Simulation summary

## reaction GeF₃Cl(g) → GeF₃(g) + Cl(g)
ωB97M-V//ωB97X-D3(BJ) results
remark: not checked against measurements
dissociation energy at 0 K: 3.96 eV

## gas-phase dissociation SiMe3(NH2) → SiMe2(NH2) + CH3
PBE0-D3(BJ)//ωB97X-D3(BJ) results
remark: not checked against measurements
dissociation energy at 0 K: 3.73 eV

## the gas-phase dissociation B(OEt)2 → B(OEt) + OEt
r²SCAN-D4//ωB97X-D3(BJ) results
remark: not checked against measurements; a structure keeps a stray imaginary mode
dissociation energy at 0 K: 3.73 eV

## reaction CHF₂OCH₃(g) → CH₃OCF₂(g) + H(g), parent molecule: difluoromethyl methyl ether
r²SCAN-D4//ωB97X-D3(BJ) results
remark: not checked against measurements
dissociation energy at 0 K: 4.15 eV

## gas-phase dissociation GeF4(py) → GeF3(py) + F, py: pyridine
PBE0-D3(BJ)//ωB97X-D3(BJ) results
remark: not checked against measurements
dissociation energy at 0 K: 5.19 eV

## reaction SiHFCl₂(g) → SiHCl₂(g) + F(g)
B2GP-PLYP-D3(BJ)//ωB97X-D3(BJ) results
remark: not checked against measurements
dissociation energy at 0 K: 6.58 eV

## reaction CF₃CH=CHF(g) → CHFCHCF₂(g) + F(g), parent molecule: (E)-1,3,3,3-tetrafluoropropene
PBE0-D3(BJ)//ωB97X-D3(BJ) results
remark: not checked against measurements
dissociation energy at 0 K: 4.73 eV

## gas-phase dissociation SiMe3F → SiMe3 + F
B2GP-PLYP-D3(BJ)//ωB97X-D3(BJ) results
remark: not checked against measurements
dissociation energy at 0 K: 6.82 eV